[GGA-PBEsol] Ta3W (P4/mmm): average DOS within approximately ±0.4 eV of the Fermi level = 1.063 states/eV per atom